r2SCAN and r2SCAN+rVV10 predicts that Ag2InGaSe4 in I-4, no. 82 has a static εr of 10.9.

r2SCAN and PBEsol gives Gd2S3 in Pnma a static εr of 21.2.

r2SCAN gives Sr3Cu2Sc2O5S2 in I4/mmm, no. 139 a static εr of 45.8.

r2SCAN+U and HSE06 predicts that Sr3NiPtO6 in R-3c, no. 167 has a static εr of 12.8.

r2SCAN predicts that alpha-LiGaO2 has a static εr of 15.3. Experimentally, LiGaO2 (Pna21) has a static permittivity of 8.5 (for longitudinal-wave transducer element).

r2SCAN+U and HSE06 predicts that SrLaMnTaO6 in Pc, no. 7 has a static εr of 27.3.

r2SCAN predicts that Lu2WO6 in P212121, no. 19 has a static εr of 18.1.

r2SCAN+U and HSE06 gives CsVMo2O8 in P-3m1, no. 164 (remark: has imaginary modes) a static εr of 6.8.

r2SCAN gives tetragonal PtS a static εr of 13.7.

r2SCAN predicts that SrMgSi2P4 in I-4 has a static εr of 14.9.

r2SCAN and r2SCAN+rVV10 gives MgZnSe2 in Pmc21, no. 26 a static εr of 7.9.

r2SCAN and r2SCAN+rVV10 gives Sr2CaS3 in Immm, no. 71 a static εr of 10.8.